{"formula": "Ir3In2S2", "sg": "#166", "xc": "DFT (r2SCAN)", "volume per atom [Å3/atom]": 18.0}